When a (001) slab of cubic MnSe in Fm-3m (12.8 Å film) is calculated with r2SCAN (remark: doubtful: it includes the strain energy of another functional's geometry), the surface energy is 0.2 J m⁻².
We ran MACE-MPA-0 (machine-learned potential) on a (111) slab of cubic Cs2SnI6 in Fm-3m (13.9 Å film) and found that its surface energy is 0.0 J m⁻².
We ran PBEsol on the (11-20) surface of GaAl2Sb3 in P3m1 (8.8 Å film) (remark: doubtful: it includes the strain energy of another functional's geometry) and found that its surface energy is 0.6 J m⁻².
We ran PBE on a (110) slab of rock-salt PbTe (11.5 Å film) (remark: doubtful: it includes the strain energy of another functional's geometry) and found that its surface energy is 0.3 J m⁻².
When the (001) surface of K2PdF4 in I4/mmm (12.8 Å film) is calculated with PET-MAD-S 1.6 (machine-learned potential), the surface energy is 0.2 J m⁻².
When the (11-20) surface of InGaSb2 in P3m1 (6.8 Å film) is calculated with SCAN (remark: doubtful: it includes the strain energy of another functional's geometry), the surface energy is 0.4 J m⁻².
When the (001) surface of Ti2Pd3 in Cmcm (4.6 Å film) is calculated with PBEsol, the surface energy is 1.7 J m⁻².
We ran PBEsol on a (10-10) slab of trigonal EuIn2Bi2 in P-3m1 (13.9 Å film) and found that its surface energy is 0.5 J m⁻².
When the (11-20) surface of GeSiCSn in P3m1 (3.7 Å film) is calculated with PBEsol, the surface energy is 0.9 J m⁻².
We ran r2SCAN on the (100) surface of Cd5SSe4 in Imm2 (8.7 Å film) and found that its surface energy is 0.4 J m⁻².
We ran PBEsol on a (001) slab of monoclinic InGaS3 in C2/m (14.0 Å film) and found that its surface energy is 0.7 J m⁻².
When the (101) surface of ThCr2Si2-type BaRh2As2 in I4/mmm (7.7 Å film) is calculated with rev-vdW-DF2, the surface energy is 0.9 J m⁻².
When a (100) slab of monoclinic Ti3Cr2N5 in C2/m (8.4 Å film) is calculated with PET-OMat-S (machine-learned potential), the surface energy is 2.0 J m⁻².
We ran CHGNet 0.3.0 (machine-learned potential) on a (100) slab of tetragonal CaMn2Ge2 in I4/mmm (7.9 Å film) and found that its surface energy is 0.9 J m⁻².
We ran PBEsol on the (010) surface of TiTaGe2 in Amm2 (4.5 Å film) and found that its surface energy is 1.8 J m⁻².
We ran PBE on the (101) surface of Bi2O2Te in I4/mmm (7.7 Å film) and found that its surface energy is 0.4 J m⁻².